{"formula": "Hf2TiSiO8", "sg": "I-4m2", "case": "+1.2% uniaxial strain along [110]", "xc": "PBEsol", "calculated band gap [eV]": 3.82}
{"formula": "rock-salt lead telluride", "sg": "#225", "case": "+1.2% uniaxial strain along [001]", "xc": "LDA", "energy relative to the unstrained cell [meV/atom]": 1.897, "uniaxial stress, positive in tension [GPa]": 1.535}